When tetragonal CoNb4Si in P4/mcc, no. 124 is calculated with DFT (r2SCAN), the reflectance (λ = 450 nm) is 56 %, the reflectance (λ = 550 nm) is 59 %, the reflectance (λ = 633 nm) is 59 % and the reflectance (λ = 650 nm) is 59 %.